Simulation summary

crystal, symmetry, case, functional, result
Al7As4P2Sb, R3m, -, vdW-DF-cx, average electron effective mass 0.32 m_0
PRuSr, P4/nmm, "-2.4% biaxial strain in the (001) plane, other dimensions held", SCAN, mean density of states in a window of roughly ±0.2 eV centred on EF 0.510 states/eV per atom